Relaxed structures from a DFT study of these cases:
- an O vacancy with added F near the interface of SiO2 on the polar faces of 4H-SiC
- an O vacancy near the interface of SiO2 on the polar faces of 4H-SiC

They can include metastable forms and reference structures, such as a clean host or a free molecule. Learned potentials proposed many of the starting structures, and made any amorphous part.

A periodic cell (C91FH8O62Si120, charge -1), relaxed in r2SCAN:
282
Lattice="11.0972 0 0 -0.4268 11.089 0 -0.8096 0.6209 25.9901" pbc="T T T"
C 4.044 4.633 0.508
C 3.157 7.626 0.638
C 7.949 1.037 0.741
C 4.916 1.637 0.656
C 0.958 5.297 0.731
C 6.134 6.856 0.719
C 8.263 9.028 0.696
C 10.843 0.119 0.777
C 1.874 2.382 0.764
C 9.999 3.05 0.79
C 7.02 3.888 0.778
C 9.171 6.067 0.812
C 0.171 8.291 0.803
C 5.294 9.814 0.779
C 2.307 10.559 0.763
Si 3.612 2.899 1.238
Si 2.741 5.852 1.172
Si 6.583 2.173 1.347
Si 5.722 5.125 1.298
Si 7.839 7.323 1.343
Si 4.863 8.085 1.337
Si 1.884 8.819 1.345
Si 7.025 10.317 1.266
Si 1.452 0.662 1.384
Si 0.593 3.577 1.386
Si 8.725 4.318 1.388
Si -0.238 6.586 1.431
Si 9.969 9.501 1.372
Si 4.024 11.042 1.36
Si 9.622 1.366 1.5
C 2.743 5.842 3.126
C 6.588 2.151 3.235
C 3.612 2.899 3.165
C 5.72 5.108 3.197
C 7.869 7.319 3.23
C 4.87 8.073 3.22
C 1.898 8.806 3.233
C 7.028 10.311 3.189
C 4.029 11.035 3.24
C 1.464 0.669 3.263
C 9.595 1.388 3.333
C 0.612 3.608 3.264
C 8.729 4.357 3.261
C -0.226 6.572 3.285
C 9.993 9.521 3.256
Si 5.303 3.385 3.843
Si 2.334 4.125 3.822
Si 4.442 6.341 3.823
Si 1.491 7.072 3.85
Si 6.587 8.571 3.834
Si 6.166 0.428 3.858
Si 3.18 1.178 3.857
Si 0.205 1.895 3.921
Si 8.292 2.633 3.889
Si 10.439 4.844 3.889
Si 7.432 5.595 3.852
Si 9.576 7.804 3.884
Si 3.6 9.307 3.865
Si 0.612 10.026 3.879
Si 8.72 10.75 3.896
C 5.311 3.38 5.742
C 2.342 4.126 5.732
C 7.441 5.596 5.742
C 4.453 6.343 5.726
C 1.493 7.074 5.745
C 6.59 8.566 5.733
C 6.169 0.418 5.75
C 3.184 1.174 5.758
C 0.2 1.898 5.794
C 8.296 2.633 5.768
C 10.442 4.85 5.767
C 9.585 7.808 5.766
C 3.606 9.305 5.758
C 0.62 10.031 5.772
C 8.723 10.755 5.776
Si 1.482 0.67 6.404
Si 9.578 1.397 6.386
Si 6.585 2.138 6.378
Si 3.612 2.894 6.387
Si 0.639 3.63 6.382
Si 8.727 4.362 6.372
Si 5.729 5.111 6.36
Si 2.762 5.845 6.382
Si -0.216 6.579 6.371
Si 7.865 7.328 6.361
Si 4.885 8.068 6.369
Si 1.907 8.799 6.389
Si 10.011 9.533 6.398
Si 7.016 10.279 6.394
Si 4.037 11.028 6.39
C 8.736 4.361 8.246
C 5.731 5.113 8.24
C -0.207 6.585 8.244
C 7.868 7.335 8.234
C 1.484 0.674 8.289
C 9.581 1.395 8.255
C 6.586 2.13 8.257
C 3.617 2.889 8.283
C 0.649 3.632 8.257
C 2.763 5.844 8.277
C 4.891 8.067 8.26
C 1.911 8.8 8.275
C 10.016 9.538 8.278
C 7.019 10.283 8.282
C 4.039 11.025 8.282
Si 6.998 3.861 8.839
Si 9.169 6.117 8.829
Si 7.879 0.922 8.917
Si 4.888 1.656 8.941
Si 1.915 2.405 8.928
Si 10.045 3.11 8.854
Si 4.038 4.612 8.92
Si 1.058 5.35 8.915
Si 6.171 6.833 8.886
Si 3.193 7.569 8.916
Si 0.203 8.304 8.903
Si 8.302 9.049 8.904
Si 5.314 9.788 8.92
Si 2.337 10.526 8.917
Si -0.659 11.27 8.91
C 10.062 3.1 10.711
C 6.995 3.852 10.687
C 9.173 6.123 10.674
C 7.888 0.928 10.822
C 1.916 2.415 10.829
C 4.047 4.614 10.823
C 1.061 5.347 10.821
C 6.178 6.831 10.776
C 3.202 7.571 10.815
C 0.203 8.299 10.789
C 8.305 9.049 10.794
C 5.319 9.788 10.817
C 2.337 10.529 10.799
C -0.659 11.279 10.796
C 4.889 1.657 10.864
Si 8.743 4.359 11.108
Si 1.482 0.68 11.414
Si 5.782 5.096 11.392
Si -0.246 6.566 11.406
Si 7.892 7.303 11.389
Si 1.907 8.804 11.423
Si 10.025 9.548 11.4
Si 7.029 10.285 11.439
Si 9.598 1.432 11.458
Si 6.615 2.168 11.456
Si 3.609 2.906 11.508
Si 0.614 3.626 11.468
Si 2.775 5.85 11.461
Si 4.915 8.062 11.456
Si 4.032 11.003 11.481
C 8.753 4.344 12.83
C 1.489 0.682 13.26
C 5.829 5.082 13.266
C -0.269 6.54 13.305
C 7.915 7.274 13.279
C 1.895 8.802 13.29
C 10.032 9.565 13.263
C 7.033 10.287 13.319
C 9.599 1.461 13.427
C 6.633 2.181 13.383
C 0.578 3.63 13.418
C 2.798 5.866 13.362
C 4.941 8.054 13.379
C 4.035 10.986 13.391
C 3.594 2.925 13.464
Si 7.648 5.443 13.803
Si 9.61 7.823 13.849
Si 8.369 2.883 13.889
Si 10.209 4.798 13.862
Si 4.572 6.305 13.923
Si 1.439 7.084 13.91
Si 0.638 10.054 13.899
Si 8.743 10.787 13.923
Si 6.179 0.431 13.971
Si 3.172 1.146 13.973
Si 0.245 1.87 14.015
Si 5.359 3.416 13.966
Si 6.674 8.533 13.952
Si 3.585 9.215 14.019
Si 2.259 4.205 14.058
C 8.729 4.414 15.154
H 1.282 7.161 15.356
O 4.825 6.162 15.545
O 9.541 7.958 15.475
O 0.696 10.214 15.529
O 8.74 10.539 15.549
O 6.07 0.437 15.582
O 2.971 1.024 15.589
O 5.528 3.627 15.592
O 6.996 8.578 15.579
O 3.425 8.9 15.61
O 0.448 1.65 15.656
O 2.005 4.514 15.666
Si 8.491 9.03 16.117
H 8.708 4.453 16.24
Si 1.559 0.533 16.284
Si 5.202 4.915 16.525
Si 2.421 5.176 17.106
O 2.499 6.786 17.095
Si 3.186 8.28 17.12
Si 6.217 0.761 17.152
H 10.446 1.725 17.163
O 7.454 1.796 17.297
O 3.892 4.575 17.404
O 4.892 1.5 17.725
O 6.293 5.267 17.654
O 4.681 8.12 17.738
O 8.749 8.997 17.673
O 1.646 0.435 17.854
O 6.081 10.428 17.881
O 10.001 1.522 17.996
O 2.346 9.266 18.012
O 1.513 4.621 18.326
Si 8.598 2.176 18.375
O 8.739 3.801 18.476
O 8.947 6.499 18.636
Si 5.601 9.074 18.655
Si 8.439 8.019 18.908
Si 1.267 10.162 19.024
O 6.841 8.135 19.116
Si 4.553 2.204 19.151
O 3.009 2.65 19.298
Si 5.893 5.025 19.252
O 5.502 3.473 19.428
Si 8.711 5.106 19.438
Si 1.887 3.735 19.648
H 4.847 5.929 19.72
O 8.108 1.537 19.784
O 4.836 9.536 19.98
O 7.247 5.239 20.117
O 0.527 3.039 20.19
O 9.229 8.591 20.167
O 2.451 10.647 20.243
O 4.967 1.131 20.268
O 9.812 4.916 20.602
Si 3.989 10.739 20.655
O 2.417 4.709 20.873
Si 8.589 1.267 21.293
Si -0.523 3.65 21.269
O 9.115 11.046 21.369
Si 9.31 9.461 21.493
O 9.501 2.542 21.726
O 1.045 6.771 21.776
O 7.277 1.075 22.237
Si 1.633 5.302 22.163
O 4.514 10.67 22.211
O -0.427 9.046 22.264
F 8.044 8.959 22.327
O 0.389 4.274 22.483
Si 0.156 7.649 22.801
Si 5.585 11.533 23.053
O 9.963 6.732 23.203
O 2.514 5.533 23.51
O 5.185 1.541 23.884
O 8.79 4.454 24.116
O 1.109 7.918 24.093
O 4.081 3.7 24.226
O 9.765 2.046 24.328
O 5.064 5.982 24.329
O 3.91 8.168 24.284
O 6.649 8.225 24.348
O 2.378 10.117 24.346
O 6.168 10.648 24.268
O -0.013 11.243 24.349
O 2.588 1.597 24.387
O 8.711 10.399 24.382
Si 9.579 5.851 24.482
Si 3.654 5.178 24.604
Si 4.045 2.208 24.764
Si 5.291 7.504 24.845
Si 2.421 8.562 24.779
Si 7.306 9.667 24.818
Si 1.487 11.32 24.908
Si 9.63 11.646 24.908
Si 8.779 3.117 25.054
O 7.435 2.133 25.334
O -0.103 5.633 25.296
O 8.562 6.77 25.359
H 0.984 3.013 25.659
H 6.239 4.499 25.674
H -0.653 8.867 25.698
H 4.457 10.446 25.676

A periodic cell (C91FH8O62Si120, net moment 1 μB), relaxed in r2SCAN:
282
Lattice="11.0972 0 0 -0.4268 11.089 0 -0.8096 0.6209 25.9901" pbc="T T T"
C 4.041 4.631 0.51
C 3.155 7.623 0.641
C 7.944 1.033 0.742
C 4.91 1.635 0.656
C 0.955 5.294 0.732
C 6.132 6.854 0.72
C 8.26 9.025 0.702
C 10.838 0.112 0.774
C 1.87 2.378 0.764
C 9.996 3.045 0.787
C 7.016 3.884 0.779
C 9.166 6.062 0.816
C 0.168 8.286 0.805
C 5.29 9.811 0.781
C 2.303 10.554 0.763
Si 3.607 2.897 1.242
Si 2.738 5.849 1.176
Si 6.58 2.17 1.349
Si 5.72 5.122 1.301
Si 7.836 7.318 1.349
Si 4.861 8.082 1.342
Si 1.879 8.815 1.349
Si 7.02 10.315 1.272
Si 1.447 0.658 1.384
Si 0.589 3.573 1.387
Si 8.721 4.313 1.391
Si -0.241 6.581 1.434
Si 9.967 9.496 1.378
Si 4.019 11.038 1.363
Si 9.617 1.361 1.5
C 2.74 5.839 3.128
C 6.584 2.147 3.236
C 3.609 2.896 3.167
C 5.717 5.105 3.199
C 7.866 7.315 3.233
C 4.868 8.07 3.222
C 1.895 8.802 3.235
C 7.024 10.308 3.192
C 4.025 11.032 3.241
C 1.46 0.665 3.263
C 9.592 1.385 3.333
C 0.608 3.605 3.264
C 8.725 4.352 3.262
C -0.23 6.568 3.287
C 9.99 9.518 3.259
Si 5.3 3.382 3.844
Si 2.331 4.122 3.823
Si 4.439 6.337 3.825
Si 6.584 8.568 3.837
Si 6.162 0.425 3.86
Si 3.176 1.175 3.857
Si 0.201 1.892 3.921
Si 8.289 2.629 3.89
Si 10.436 4.841 3.89
Si 7.429 5.591 3.854
Si 1.488 7.069 3.852
Si 9.573 7.801 3.886
Si 3.597 9.304 3.867
Si 0.609 10.023 3.881
Si 8.717 10.747 3.898
C 5.309 3.377 5.744
C 2.339 4.123 5.734
C 7.438 5.593 5.744
C 4.45 6.34 5.728
C 1.49 7.071 5.747
C 6.587 8.563 5.735
C 6.166 0.415 5.752
C 3.18 1.171 5.759
C 0.197 1.895 5.795
C 8.293 2.63 5.769
C 10.439 4.847 5.769
C 9.582 7.805 5.768
C 3.604 9.302 5.76
C 0.618 10.028 5.774
C 8.721 10.753 5.778
Si 1.479 0.667 6.403
Si 9.576 1.394 6.386
Si 6.582 2.136 6.377
Si 3.61 2.891 6.386
Si 0.637 3.627 6.381
Si 8.725 4.359 6.372
Si 5.727 5.108 6.36
Si 2.76 5.842 6.381
Si -0.219 6.576 6.371
Si 7.863 7.325 6.361
Si 4.882 8.065 6.369
Si 1.904 8.797 6.389
Si 10.008 9.53 6.398
Si 7.013 10.276 6.394
Si 4.034 11.025 6.389
C 8.733 4.358 8.248
C 5.729 5.111 8.242
C -0.209 6.582 8.246
C 7.866 7.333 8.236
C 1.482 0.671 8.291
C 9.579 1.393 8.257
C 6.583 2.128 8.259
C 3.615 2.886 8.285
C 0.647 3.629 8.258
C 2.761 5.842 8.279
C 4.889 8.064 8.263
C 1.909 8.798 8.278
C 10.014 9.536 8.281
C 7.017 10.281 8.284
C 4.037 11.022 8.285
Si 6.996 3.859 8.838
Si 9.166 6.115 8.828
Si 7.877 0.919 8.914
Si 4.886 1.654 8.938
Si 1.913 2.402 8.925
Si 10.043 3.108 8.851
Si 4.037 4.609 8.917
Si 1.056 5.347 8.912
Si 6.168 6.831 8.885
Si 3.191 7.566 8.914
Si 0.202 8.302 8.901
Si 8.3 9.047 8.902
Si 5.312 9.785 8.918
Si 2.335 10.524 8.915
Si -0.661 11.268 8.908
C 10.059 3.099 10.711
C 6.994 3.85 10.689
C 9.172 6.122 10.676
C 7.886 0.926 10.822
C 1.915 2.412 10.832
C 4.046 4.611 10.825
C 1.06 5.345 10.822
C 6.176 6.829 10.778
C 3.2 7.569 10.818
C 0.202 8.297 10.791
C 8.303 9.048 10.796
C 5.317 9.786 10.819
C 2.335 10.527 10.804
C -0.66 11.277 10.798
C 4.888 1.654 10.866
Si 8.741 4.358 11.106
Si 1.48 0.677 11.412
Si 5.78 5.094 11.389
Si -0.247 6.564 11.402
Si 7.89 7.301 11.386
Si 1.906 8.801 11.42
Si 10.023 9.546 11.395
Si 7.027 10.283 11.436
Si 9.595 1.43 11.45
Si 6.615 2.166 11.451
Si 3.609 2.904 11.502
Si 0.612 3.624 11.461
Si 2.773 5.847 11.457
Si 4.913 8.059 11.452
Si 4.032 11.002 11.476
C 8.752 4.344 12.83
C 1.488 0.679 13.269
C 5.828 5.082 13.269
C -0.27 6.538 13.306
C 7.913 7.273 13.281
C 1.895 8.799 13.296
C 10.03 9.563 13.263
C 7.031 10.286 13.321
C 9.596 1.46 13.425
C 6.633 2.179 13.383
C 0.577 3.63 13.417
C 2.796 5.863 13.363
C 4.938 8.051 13.383
C 4.036 10.985 13.397
C 3.595 2.923 13.466
Si 7.648 5.442 13.802
Si 9.608 7.819 13.844
Si 8.367 2.884 13.886
Si 10.207 4.798 13.86
Si 4.57 6.3 13.92
Si 1.437 7.077 13.907
Si 6.673 8.531 13.949
Si 0.633 10.046 13.889
Si 8.741 10.787 13.916
Si 6.183 0.433 13.969
Si 3.176 1.148 13.964
Si 0.236 1.876 13.996
Si 5.362 3.414 13.963
Si 2.26 4.2 14.049
Si 3.588 9.216 14.008
C 8.729 4.412 15.155
H 1.285 7.155 15.357
O 9.543 7.957 15.473
O 0.691 10.207 15.536
O 8.742 10.542 15.547
O 6.073 0.448 15.588
O 2.97 1.027 15.596
O 5.536 3.623 15.595
O 4.813 6.162 15.552
O 6.99 8.58 15.582
O 3.429 8.919 15.62
O 0.435 1.656 15.658
O 2.011 4.496 15.666
Si 8.489 9.029 16.101
Si 1.542 0.545 16.222
H 8.708 4.453 16.241
Si 5.21 4.911 16.52
Si 6.226 0.783 17.149
H 10.398 1.743 17.118
Si 2.433 5.146 17.099
O 2.527 6.763 17.101
Si 3.238 8.227 17.081
O 7.451 1.824 17.317
O 3.905 4.554 17.408
O 4.886 1.497 17.738
O 6.295 5.284 17.654
O 4.707 8.138 17.749
O 8.756 9.004 17.66
O 1.231 11.509 17.826
O 6.093 10.454 17.892
O 10.007 1.539 17.979
O 2.334 9.179 18.013
O 1.518 4.619 18.324
Si 8.604 2.19 18.39
O 8.747 3.814 18.504
O 8.961 6.527 18.679
Si 5.631 9.098 18.659
Si 8.465 8.054 18.917
Si 1.541 10.282 18.897
Si 4.554 2.239 19.147
O 6.87 8.187 19.165
O 2.997 2.643 19.297
Si 5.897 5.051 19.251
O 5.502 3.497 19.433
Si 8.716 5.122 19.463
Si 1.884 3.748 19.657
H 4.848 5.955 19.712
O 8.132 1.522 19.791
O 4.802 9.554 19.956
O 7.244 5.261 20.124
O 9.317 8.696 20.111
O 0.525 3.045 20.196
O 2.467 10.68 20.204
O 4.953 1.163 20.275
O 9.816 4.93 20.624
Si 4.035 10.771 20.671
O 2.42 4.721 20.872
Si 8.593 1.273 21.312
Si -0.519 3.66 21.286
O 9.122 11.051 21.408
Si 9.302 9.461 21.513
O 9.503 2.551 21.73
O 1.039 6.776 21.775
O 7.267 1.074 22.232
Si 1.641 5.312 22.172
O 4.512 10.68 22.217
F 8.021 8.904 22.262
O -0.424 9.038 22.254
O 0.404 4.276 22.49
Si 0.151 7.639 22.819
Si 5.589 11.547 23.079
O 9.952 6.731 23.207
O 2.522 5.553 23.509
O 5.174 1.551 23.882
O 8.796 4.443 24.108
O 1.106 7.917 24.098
O 4.056 3.698 24.218
O 9.751 2.029 24.32
O 5.065 5.978 24.33
O 3.909 8.166 24.283
O 6.644 8.229 24.342
O 2.372 10.111 24.339
O 6.167 10.648 24.274
O -0.018 11.231 24.345
O 2.582 1.586 24.381
O 8.705 10.38 24.365
Si 9.57 5.844 24.489
Si 3.654 5.18 24.612
Si 4.03 2.211 24.771
Si 5.29 7.5 24.849
Si 2.423 8.56 24.788
Si 7.301 9.662 24.833
Si 1.48 11.312 24.912
Si 9.623 11.632 24.907
Si 8.776 3.108 25.054
O 7.429 2.127 25.332
O -0.107 5.638 25.295
O 8.545 6.757 25.359
H 0.981 3.01 25.658
H 6.237 4.496 25.674
H -0.658 8.864 25.7
H 4.451 10.442 25.678

A periodic cell (C91FH8O62Si120, charge +1), relaxed in r2SCAN:
282
Lattice="11.0972 0 0 -0.4268 11.089 0 -0.8096 0.6209 25.9901" pbc="T T T"
C 4.044 4.629 0.511
C 3.158 7.622 0.643
C 7.943 1.031 0.742
C 4.91 1.632 0.657
C 0.957 5.291 0.733
C 6.136 6.853 0.721
C 8.266 9.02 0.715
C 10.838 0.107 0.773
C 1.87 2.376 0.763
C 9.997 3.042 0.785
C 7.016 3.883 0.781
C 9.167 6.058 0.818
C 0.17 8.283 0.808
C 5.29 9.809 0.786
C 2.303 10.551 0.763
Si 3.607 2.895 1.244
Si 2.739 5.847 1.177
Si 5.722 5.121 1.305
Si 4.863 8.08 1.347
Si 7.02 10.313 1.276
Si 1.447 0.656 1.385
Si 6.58 2.169 1.351
Si 0.59 3.57 1.387
Si 8.721 4.31 1.393
Si -0.24 6.578 1.436
Si 7.839 7.313 1.358
Si 1.88 8.812 1.352
Si 9.972 9.492 1.386
Si 4.019 11.035 1.366
Si 9.617 1.358 1.5
C 2.739 5.838 3.128
C 6.582 2.146 3.237
C 3.607 2.895 3.167
C 5.716 5.104 3.201
C 7.865 7.313 3.238
C 4.867 8.069 3.225
C 1.894 8.801 3.237
C 7.023 10.306 3.194
C 4.023 11.031 3.243
C 1.458 0.664 3.263
C 9.59 1.383 3.333
C 0.607 3.603 3.264
C 8.724 4.35 3.264
C -0.232 6.566 3.289
C 9.991 9.516 3.264
Si 5.298 3.381 3.845
Si 2.329 4.121 3.822
Si 4.438 6.336 3.826
Si 6.582 8.566 3.839
Si 6.161 0.424 3.861
Si 3.174 1.174 3.857
Si 0.199 1.891 3.921
Si 8.287 2.628 3.89
Si 10.434 4.839 3.891
Si 7.428 5.589 3.856
Si 1.486 7.067 3.852
Si 9.572 7.799 3.889
Si 3.596 9.303 3.868
Si 0.609 10.022 3.883
Si 8.716 10.746 3.899
C 5.305 3.377 5.744
C 2.335 4.123 5.734
C 7.435 5.593 5.747
C 4.447 6.34 5.729
C 1.487 7.071 5.748
C 6.584 8.563 5.737
C 6.163 0.415 5.754
C 3.177 1.171 5.76
C 0.194 1.895 5.795
C 8.289 2.629 5.771
C 10.436 4.847 5.77
C 9.579 7.805 5.771
C 3.6 9.302 5.761
C 0.615 10.028 5.776
C 8.717 10.752 5.78
Si 1.475 0.667 6.401
Si 9.572 1.394 6.384
Si 6.579 2.136 6.375
Si 3.605 2.891 6.384
Si 0.633 3.627 6.379
Si 8.721 4.359 6.371
Si 5.723 5.108 6.358
Si 2.756 5.842 6.38
Si -0.222 6.576 6.37
Si 7.859 7.325 6.361
Si 4.878 8.065 6.368
Si 1.901 8.796 6.388
Si 10.004 9.53 6.397
Si 7.009 10.276 6.392
Si 4.03 11.025 6.388
C 5.723 5.111 8.243
C -0.215 6.583 8.247
C 7.86 7.334 8.238
C 1.476 0.672 8.293
C 9.574 1.394 8.258
C 6.578 2.129 8.26
C 3.61 2.887 8.286
C 0.641 3.63 8.259
C 8.728 4.359 8.251
C 2.756 5.843 8.279
C 4.884 8.065 8.265
C 1.904 8.799 8.28
C 10.008 9.537 8.284
C 7.011 10.282 8.285
C 4.031 11.023 8.287
Si 10.036 3.11 8.848
Si 6.99 3.86 8.837
Si 9.161 6.116 8.826
Si 7.87 0.92 8.91
Si 4.88 1.655 8.934
Si 1.907 2.403 8.922
Si 4.031 4.611 8.914
Si 1.05 5.349 8.907
Si 6.163 6.831 8.881
Si 3.185 7.567 8.911
Si 0.196 8.303 8.899
Si 8.293 9.048 8.899
Si 5.306 9.787 8.914
Si 2.328 10.525 8.913
Si -0.667 11.269 8.905
C 10.051 3.102 10.712
C 6.986 3.852 10.691
C 9.165 6.124 10.677
C 7.876 0.927 10.822
C 1.907 2.413 10.834
C 4.038 4.614 10.826
C 1.053 5.348 10.82
C 6.169 6.83 10.779
C 3.192 7.571 10.819
C 0.195 8.3 10.794
C 8.294 9.051 10.798
C 5.309 9.789 10.821
C 2.327 10.529 10.808
C -0.668 11.28 10.8
C 4.88 1.657 10.867
Si 8.733 4.361 11.104
Si 1.471 0.68 11.408
Si 9.584 1.433 11.441
Si 6.607 2.168 11.448
Si 5.773 5.096 11.387
Si -0.255 6.566 11.398
Si 7.883 7.303 11.382
Si 4.906 8.06 11.442
Si 1.898 8.802 11.416
Si 10.013 9.548 11.391
Si 7.018 10.287 11.433
Si 3.602 2.906 11.495
Si 0.604 3.629 11.451
Si 2.765 5.848 11.45
Si 4.024 11.005 11.469
C 8.742 4.348 12.83
C 1.476 0.683 13.278
C 5.819 5.085 13.275
C -0.277 6.541 13.308
C 7.905 7.276 13.281
C 1.888 8.802 13.303
C 10.018 9.565 13.264
C 7.018 10.29 13.327
C 9.58 1.462 13.419
C 6.623 2.182 13.389
C 0.568 3.638 13.413
C 2.787 5.865 13.362
C 4.931 8.052 13.377
C 4.026 10.99 13.4
C 3.587 2.926 13.47
Si 7.64 5.447 13.802
Si 9.599 7.82 13.841
Si 8.357 2.889 13.883
Si 10.197 4.803 13.859
Si 4.557 6.303 13.91
Si 1.428 7.076 13.905
Si 6.664 8.532 13.943
Si 0.618 10.043 13.877
Si 8.729 10.79 13.914
Si 6.172 0.439 13.97
Si 3.168 1.155 13.956
Si 0.212 1.892 13.967
Si 5.354 3.418 13.962
Si 2.253 4.203 14.041
Si 3.588 9.219 13.985
C 8.722 4.415 15.157
H 1.288 7.155 15.358
O 9.536 7.96 15.473
O 0.669 10.21 15.544
O 6.03 0.465 15.599
O 2.947 1.038 15.606
O 0.391 1.683 15.649
O 5.522 3.628 15.601
O 4.782 6.179 15.556
O 6.975 8.578 15.582
O 3.458 8.921 15.618
O 8.729 10.543 15.55
O 2.011 4.496 15.668
Si 1.49 0.576 16.147
Si 8.475 9.026 16.095
H 8.702 4.458 16.242
Si 5.208 4.926 16.512
Si 3.316 8.164 17.03
H 10.293 1.738 17.068
Si 2.434 5.131 17.1
O 2.526 6.763 17.132
Si 6.204 0.744 17.161
O 7.347 1.855 17.381
O 3.911 4.56 17.414
O 6.295 5.326 17.638
O 8.741 8.991 17.656
O 1.624 0.446 17.806
O 4.806 1.304 17.848
O 4.743 8.113 17.77
O 9.931 1.505 17.934
O 6.152 10.41 17.856
O 2.4 9.185 17.98
O 1.525 4.604 18.328
Si 8.558 2.186 18.411
O 8.74 3.803 18.517
O 8.974 6.524 18.699
Si 5.683 9.085 18.657
Si 2.07 10.54 18.661
Si 8.494 8.054 18.93
Si 4.568 2.238 19.183
Si 5.911 5.051 19.228
O 6.898 8.193 19.225
O 3.006 2.63 19.309
O 5.549 3.475 19.336
Si 8.724 5.114 19.476
Si 1.889 3.749 19.67
H 4.837 5.908 19.72
O 8.126 1.503 19.815
O 4.791 9.62 19.892
O 7.244 5.255 20.12
O 9.378 8.727 20.086
O 0.535 3.032 20.197
O 2.521 10.767 20.155
O 4.967 1.237 20.39
O 9.826 4.918 20.629
Si 4.136 10.815 20.726
O 2.434 4.718 20.874
Si 8.611 1.261 21.335
Si -0.505 3.652 21.297
O 9.143 11.042 21.416
Si 9.321 9.451 21.517
O 9.518 2.542 21.731
O 1.044 6.767 21.776
Si 1.655 5.309 22.183
F 8.027 8.873 22.219
O 4.579 10.632 22.246
O 7.289 1.059 22.257
O -0.404 9.027 22.25
O 0.423 4.264 22.491
Si 0.159 7.626 22.831
Si 5.625 11.55 23.132
O 9.954 6.726 23.206
O 2.536 5.553 23.511
O 5.156 1.546 23.866
O 8.803 4.435 24.102
O 1.117 7.909 24.1
O 4.062 3.697 24.216
O 9.738 2.015 24.315
O 5.071 5.979 24.33
O 3.915 8.169 24.282
O 6.645 8.237 24.333
O 2.371 10.11 24.331
O 6.183 10.661 24.329
O -0.017 11.228 24.34
O 2.58 1.584 24.377
O 8.713 10.361 24.359
Si 9.567 5.839 24.493
Si 3.664 5.178 24.621
Si 4.024 2.212 24.777
Si 2.43 8.56 24.794
Si 5.296 7.501 24.852
Si 7.316 9.65 24.857
Si 1.48 11.309 24.915
Si 9.624 11.622 24.909
Si 8.774 3.103 25.054
O 7.419 2.13 25.329
O -0.108 5.641 25.293
O 8.537 6.751 25.357
H 0.981 3.008 25.658
H 6.239 4.494 25.676
H -0.658 8.862 25.703
H 4.446 10.437 25.684
